First-principles data

PBEsol+DMFT predicts that Pd₇Pb [Fm3̄m, cubic] has a largest long-lived d-shell local moment in the paramagnetic state of 0.082 μB, an instantaneous d-shell moment (maximum over sites) of 0.711 μB and a quasiparticle mass renormalization of 1.145.
GW (G₀W₀@r2SCAN) predicts that ordered Sr₀.₅Ca₀.₅Se₂ [P4/nbm, tetragonal] has a calculated VBM–CBM gap of 1.97 eV.
PET-OMat-S (machine-learned potential) predicts that Mg3HgZn3S7 [R3m] has a G_VRH of 22.92 GPa, a VRH-averaged elastic modulus E of 60.82 GPa, a stiffness matrix element C11 of 94.01 GPa, a stiffness matrix element C12 of 41.20 GPa, a stiffness matrix element C13 of 37.43 GPa and a stiffness matrix element C33 of 106.2 GPa.
WC gives Ti₂PdAuGa₄ [Amm2, orthorhombic] a N(E) within ~0.2 eV of E_F of 0.734 states/eV per atom.
B3PW91 gives CaFeTeO₆ [P312, trigonal] (spiral order, spins rotating in 120° steps) (remark: doubtful) an energy referenced to the calculation started from parallel spins of 0.729 meV per Fe atom.
HISS predicts that ReMoPSb₃ [Cm, monoclinic] has a calculated VBM–CBM gap of 0.00 eV.
HSE06 predicts that CdAg₃ [P6₃/mmc, hexagonal] ((0001) biaxial strain, ε = -1.5%) has a N(E) within ~0.2 eV of E_F of 0.189 states/eV per atom.
MACE-MPA-0 (machine-learned potential) gives Sc2InO [R-3m] a bulk modulus K of 99 GPa.